Simulation summary

NaPrSeS in P4/mmm by r²SCAN+rVV10 (remark: 4f levels left out) → calculated band gap 0.64 eV
Pb₃As₄O₉ in R3m by DFT-HSE06 → calculated band gap 3.60 eV
LiHg2 in P6222 by DFT-r2SCAN → calculated band gap 0.00 eV
CdZnO₂ in Pmn2₁ by DFT-HSE06 → calculated band gap 1.61 eV
K2NaAl3Sn15 in P1 by DFT-HSE06 → calculated band gap 0.82 eV
NaTlMg₆S₈ in Fm3̄m by DFT-r2SCAN → calculated band gap 1.37 eV
SnTa₂O₆ in P2/c by DFT-HSE06 → calculated band gap 3.09 eV
Na6Pd3TeS5 in Cm by DFT-HSE06 → calculated band gap 0.91 eV